First-principles data

Q: What does DFT-r2SCAN give for Pb on Mg's site in MgO (space group Fm-3m) (neutral)?
A: The off-centre shift of lead relative to the lattice site is 0.00 angstrom.

Q: What does DFT-r2SCAN give for the point defect Pb_Ge in Ge (charge state q = 0)?
A: The off-centre shift of lead relative to the lattice site is 0.01 angstrom.